Computed values

Crystal  Space group  Method  Lowest direct QP bandgap (QSGW incl. vertex correction) [eV]
Na2CuP  Cmcm, No. 63  QSGW with the vertex  1.90